β-trisilicon tetranitride, Al<sub>i</sub>, charge +3, no free-carrier scattering, 1e20 defects/cm³, averaged over directions by HSE06 (partly with r2SCAN force constants) + T-matrix and Boltzmann transport (remark: the same calculation in r2SCAN missed its lab check on dopants that give free carriers; the defect's scattering is probably a little low; this method makes the pure crystal's conductivity far too high) -> lattice thermal conductivity at 200 K 168 W/(m K), lattice thermal conductivity at 400 K 87.0 W/(m K), lattice thermal conductivity at 600 K 59.3 W/(m K)
zincblende boron monophosphide, C<sub>B</sub>, neutral, 1 unpaired electron, 1e20 defects/cm³ by PBEsol (partly with r2SCAN force constants) + T-matrix and Boltzmann transport (remark: the same calculation in r2SCAN missed its lab check; leaves out scattering by the defect's spin or reorientation; from a small supercell, whose images affect the defect strongly; sensitive to a small gap between the defect's levels) -> lattice thermal conductivity at 200 K 799 W/(m K), lattice thermal conductivity at 400 K 300 W/(m K), lattice thermal conductivity at 600 K 185 W/(m K)
bromellite (beryllia), Li<sub>Be</sub>, charge -1, no free-carrier scattering, 1e20 defects/cm³, averaged over directions by PBEsol (partly with r2SCAN force constants) + T-matrix and Boltzmann transport (remark: the same calculation in r2SCAN missed its lab check on dopants that give free carriers; the defect's scattering is probably a little low) -> lattice thermal conductivity at 200 K 404 W/(m K), lattice thermal conductivity at 400 K 181 W/(m K), lattice thermal conductivity at 600 K 118 W/(m K)
4H-SiC (space group P63mc), Ga on Si's site, 4H polytype, hexagonal (h) Si site, charge -1, no free-carrier scattering, 1e20 defects/cm³, averaged over directions by r2SCAN + T-matrix and Boltzmann transport (remark: this method missed its lab check on dopants that give free carriers; the defect's scattering is probably a little low) -> lattice thermal conductivity at 200 K 378 W/(m K), lattice thermal conductivity at 400 K 153 W/(m K), lattice thermal conductivity at 600 K 102 W/(m K)
sapphire (aluminium oxide), Ge<sub>Al</sub>, charge +1, no free-carrier scattering, 1e20 defects/cm³, averaged over directions by HSE06 (partly with r2SCAN force constants) + T-matrix and Boltzmann transport (remark: the same calculation in r2SCAN missed its lab check on dopants that give free carriers; the defect's scattering is probably a little low) -> lattice thermal conductivity at 200 K 57.4 W/(m K), lattice thermal conductivity at 400 K 23.4 W/(m K), lattice thermal conductivity at 600 K 15.3 W/(m K)
elemental silicon, interstitial vanadium atom, charge +2, 3 unpaired electrons, no free-carrier scattering, 1e20 defects/cm³ by PBEsol (partly with r2SCAN force constants) + T-matrix and Boltzmann transport (remark: the same calculation in r2SCAN missed its lab check on dopants that give free carriers; leaves out scattering by the defect's spin or reorientation) -> lattice thermal conductivity at 200 K 129 W/(m K), lattice thermal conductivity at 400 K 63.8 W/(m K), lattice thermal conductivity at 600 K 42.9 W/(m K)
zincblende Ge<sub>0.5</sub>Si<sub>0.5</sub>, In<sub>Ge</sub>, ordered model, charge -1, no free-carrier scattering, 1e20 defects/cm³ by HSE06 (partly with r2SCAN force constants) + T-matrix and Boltzmann transport (remark: the same calculation in r2SCAN missed its lab check on dopants that give free carriers; the real, disordered material conducts heat much less well) -> lattice thermal conductivity at 200 K 91.9 W/(m K), lattice thermal conductivity at 400 K 50.6 W/(m K), lattice thermal conductivity at 600 K 37.0 W/(m K)
monoclinic hafnium dioxide (space group P2<sub>1</sub>/c), Fe<sub>Hf</sub>, charge -1, 5 unpaired electrons, no free-carrier scattering, 1e20 defects/cm³, averaged over directions by r2SCAN + T-matrix and Boltzmann transport (remark: this method missed its lab check on dopants that give free carriers; the defect's scattering is probably a little low; leaves out scattering by the defect's spin or reorientation; the host's anharmonic force constants fit less well than usual) -> lattice thermal conductivity at 200 K 17.6 W/(m K), lattice thermal conductivity at 400 K 8.72 W/(m K), lattice thermal conductivity at 600 K 5.99 W/(m K)
beta-Ga2O3 (space group C2/m), F on O's site, threefold (two octahedral Ga neighbors) O site, charge +1, no free-carrier scattering, 1e20 defects/cm³, averaged over directions by HSE06 (partly with r2SCAN force constants) + T-matrix and Boltzmann transport (remark: the same calculation in r2SCAN missed its lab check on dopants that give free carriers; the defect's scattering is probably a little low) -> lattice thermal conductivity at 200 K 25.0 W/(m K), lattice thermal conductivity at 400 K 11.2 W/(m K), lattice thermal conductivity at 600 K 7.34 W/(m K)
wurtzite GaN (space group P63mc), interstitial F, charge -1, no free-carrier scattering, 1e20 defects/cm³, averaged over directions by r2SCAN + T-matrix and Boltzmann transport (remark: this method missed its lab check on dopants that give free carriers; the defect's scattering is probably a little low) -> lattice thermal conductivity at 200 K 249 W/(m K), lattice thermal conductivity at 400 K 123 W/(m K), lattice thermal conductivity at 600 K 83.3 W/(m K)
IGZO (space group R3m), Zr<sub>Ga</sub>, ordered model, charge +1, no free-carrier scattering, 1e20 defects/cm³, averaged over directions by r2SCAN + T-matrix and Boltzmann transport (remark: this method missed its lab check on dopants that give free carriers; the defect's scattering is probably a little low; the real, disordered material conducts heat much less well) -> lattice thermal conductivity at 200 K 40.0 W/(m K), lattice thermal conductivity at 400 K 16.5 W/(m K), lattice thermal conductivity at 600 K 10.5 W/(m K)
cubic boron monoarsenide (space group F-43m), Co<sub>B</sub>, charge -1, 3 unpaired electrons, no free-carrier scattering, 1e20 defects/cm³ by HSE06 (partly with r2SCAN force constants) + T-matrix and Boltzmann transport (remark: the same calculation in r2SCAN missed its lab check on dopants that give free carriers; leaves out scattering by the defect's spin or reorientation; from a small supercell, whose images affect the defect strongly) -> lattice thermal conductivity at 200 K 213 W/(m K), lattice thermal conductivity at 400 K 133 W/(m K), lattice thermal conductivity at 600 K 105 W/(m K)